{"compound": "reaction [MoO3F(H2O)2]⁻ + HF ⇌ [MoO2F2(OH)(H2O)]⁻ + H2O in aqueous solution", "method": "r²SCAN-D4/SMD//B3LYP-D4 with 12 explicit outer waters", "remark": "not checked against measurements, and ωB97M-V/SMD's mean absolute error on binding constants is 1.8 log units", "log10 of the equilibrium constant at 25 °C": -1.2}
{"compound": "3C-carborundum", "space_group": "F-43m, #216", "system": "hydrogen in an interstitial position (H_{i}), most favourable atomic arrangement for each defect charge", "method": "DFT-r2SCAN", "remark": "not checked against measurements", "relaxation volume (charge -1, Fermi level at the valence band top) [Å³]": 2.4, "relaxation volume (charge -1, Fermi level at the conduction band bottom) [Å³]": 2.9, "slope of the formation energy with tensile biaxial strain in the (001) plane (charge -1, Fermi level at the valence band top) [meV/%]": -46, "slope of the formation energy with tensile strain under uniaxial stress along [110] (charge -1, Fermi level at the valence band top) [meV/%]": -25}
{"compound": "H transfer from adsorbed CHNH2 to the Ni/Si-terminated NiSi(010) surface (unit cell with b < a < c) to give CHNH* and H*", "method": "harmonic transition-state theory on optB88-vdW//rev-vdW-DF2", "remark": "the same calculation in rev-vdW-DF2 missed its lab check on barriers", "log10 of the forward rate constant in s⁻¹ (200 °C)": 5.5, "log10 of the forward rate constant in s⁻¹ (300 °C)": 6.9, "log10 of the forward rate constant in s⁻¹ (400 °C)": 7.8, "log10 of the backward rate constant in s⁻¹ (300 °C, per site at unit coverages)": 3.5}
{"compound": "diamond cubic Si", "space_group": "Fd-3m", "system": "N on Si's site next to Sn on Si's site, charge 0, spin 1/2, about C3v symmetry, nucleus: Sn with 3 Si at 2.54 Å and 1 N at 2.84 Å, part of the defect and with the most spin", "method": "r²SCAN on HSE06 geometries", "net spin on the atom (in its Voronoi cell) [electrons]": 0.342}
{"compound": "amorphous InGaZnO4 with 6.9 OH per nm²", "system": "reaction O-H* + Hf(NMe2)4 → O-Hf(NMe2)3* + HNMe2 (Hf(NMe2)4 = tetrakis(dimethylamido)hafnium) at a full inhibitor layer of butanethiol (bound by BuSH + OH* → C4H9S* + H2O; 5.2 per nm²), less one molecule per cell,, 1.16 nm² cell", "method": "optB88-vdW//r²SCAN+rVV10", "remark": "not checked against measurements; a surface atom is drawn up, over an unknown barrier; one patch of a glass that a learned potential made; the slab has a lower form", "reaction energy (from the separated reactants to the adsorbed products) [eV]": -0.16, "reaction energy (from the separated reactants to the separated products) [eV]": -0.32}
{"compound": "β-trisilicon tetranitride", "space_group": "P63/m, #176", "system": "hydrogen–silicon defect pair (H_{i}–Si_{N}), charge +1, spin 1/2, on the N site with 3 Si at a mean 1.74 Å, about Cs symmetry, nucleus: N with 3 Si at 1.72 to 1.75 Å, 2.9 Å from the atom with the most spin, mean of 2 alike", "method": "DFT-HSE06", "remark": "this charge is never the stable one", "net p spin on the atom (in its PAW sphere) [electrons]": 0.016}
{"compound": "AlF3(ads) → AlF2(ads) + F(ads) on the Mo(111) surface", "method": "rev-vdW-DF2", "Al-F distance in the transition state (breaking bond) [Å]": 3.62, "magnitude of the transition state's imaginary frequency (rigid slab) [cm-1]": 70, "net Bader charge on the adsorbate in the transition state [e]": -0.83, "zero-point correction to the forward barrier [eV]": -0.03}
{"compound": "quartz-type germanium(IV) oxide", "system": "diffusion of interstitial carbon, path: the lowest for long-range travel along one line, charge 0", "method": "DFT-HSE06", "remark": "a rival form or path lies close; not checked against measurements", "migration volume (positive if pressure raises the barrier) [Å³]": 0.3, "slope of the migration barrier with tensile biaxial strain in the (001) plane [meV/%]": -90, "slope of the migration barrier with tensile strain under uniaxial stress along [100] (minimum over orientations) [meV/%]": -50, "slope of the migration barrier with tensile strain under uniaxial stress along [100] (maximum over orientations) [meV/%]": -14}